Calculated properties

tetragonal WSi2(110) ∥ 3C-SiC(111) (Si-terminated) coincidence interface with P on an Si site, interfacial solute density of one atom per 0.71 nm², 4:9 surface cells in coincidence at 0.2°, SiC side strained by -1.7% and -2.5% by r²SCAN (remark: not checked against measurements; an idealized interface, with no sites tried inside the SiC; includes a transfer of charge that parted faces wouldn't have) → FS segregation energy on the SiC side of the fracture with respect to substitutional solute in bulk WSi2 (negative favors segregation) -1.50 eV
a-InGaO (In:Ga = 3:1), In atom (bonded to 6 O; 2.76 Å from the defect) at interstitial H (charge -1; as a hydroxyl; nearest metals Ga at 2.7 Å, Ga at 2.7 Å, In at 2.8 Å, In at 2.8 Å and Ga at 3.2 Å) by LAK on r2SCAN geometries (remark: such values missed their lab check, which had only other elements; a learned potential made the glass; metals trap two of the electrons, and in HSE06 such forms are almost never as stable as charge +1; includes a lasting rearrangement of the glass) → C_Q(¹¹⁵In) -195 MHz
ordered Hf0.5Zr0.5O2 (space group Pc), Si_Hf–V_O complex, at an O site coordinated by 2 Hf and 1 Zr (mean distance 2.11 Å), magnetic moment 1 μB in charge state -1 and 0 μB in charge state -2 by DD-r2SCAN (remark: it has rearranged away from the named sites; a lower electronic state was found; such values missed their lab check) → vertical PL energy, conduction band electron captured by the defect at q = -1 0.10 eV, vertical excitation energy from the defect level to the CBM, initial charge state -2 2.07 eV
amorphous Si4O5N2, reaction Si-O + H2 → Si-H + H-O of one molecule with one Si-O bond, at one 1.62 Å bond picked as typical, with the attacked Si bonded to 3 O and 1 N, and the leaving O to 2 Si at an angle of 124° to the bond, at the transition state by r2SCAN+rVV10 (remark: a learned potential made the glass; the attacked bond doesn't fully break) → partial-Hessian imaginary frequency (remaining host atoms fixed) 877 cm^-1, Si–O distance (attacked atom to leaving atom) 1.79 angstrom, d(Si–H) between the attacked atom and the attacking atom from the molecule 1.65 angstrom, r(attacking H···transferred H) 1.23 angstrom, internuclear distance r from the migrating H to the leaving-group O 1.08 angstrom
decomposition of adsorbed CC(O)O to adsorbed CO2 and adsorbed atomic carbon on the Pt(111) surface by harmonic transition-state theory on RPBE//rev-vdW-DF2 → log10 kf(200 °C) in s⁻¹ 12.0, log10 kf(300 °C) in s⁻¹ 12.5, log10 kf(400 °C) in s⁻¹ 12.8, log10 of the reverse rate coefficient in s⁻¹ per surface site at 300 °C, for unit coverages of the reacting species 2.0
ferroelectric Pca2_1 ZrO2(001) film sandwiched between Ti-terminated TiN(111) electrodes under short-circuit conditions, 8 cation planes thick, rock-salt TiN strained to fit the film, abrupt single-domain model, polarization counted from cubic fluorite, with 1 O added for each outermost cation at its top interface, polarized away from the top interface by LDA on r2SCAN+rVV10 geometries (remark: not checked against measurements) → internal electric field along the film normal (positive along the polarization) -3.6 MV/cm
C2H6 adsorbed on an amorphous HfO2 surface carrying 6.7 F per nm², 0.84 intact molecules per nm² by RPBE-D3//r2SCAN+rVV10 (remark: not checked against measurements; one small patch, and a learned potential made the glass; the surface is metastable, as it has a lower form) → adsorption energy (negative if bound) -0.43 eV
amorphous In-Ga-Zn oxide (In:Ga:Zn = 2:1:2), Zn atom (bonded to 3 O; to 4 O without the defect; 2.49 Å from the defect) at an O vacancy with one H 2.2 Å away (charge -1; as H on metal; the missing O was bonded to 1 In and 3 Zn; the metals nearest to the vacant site are Zn at 1.5 Å, In at 1.9 Å, Zn at 2.4 Å, Zn at 2.5 Å and Zn at 3.7 Å) by r²SCAN (remark: such values missed their lab check; a learned potential made the glass; metals trap two of the electrons, and in HSE06 such forms are almost never as stable as charge +1) → ⁶⁷Zn C_Q 46.2 MHz, EFG tensor asymmetry 0.38